First-principles data

Formula & Space group & Method & Result \\
\hline
monoclinic TlUSe2Cl & #11 & r2SCAN+rVV10 & heat of formation -1.38 eV/atom \\
TlNp2Br6 & C2/m & r2SCAN+rVV10 & volume per atom 37.4 A^3/atom \\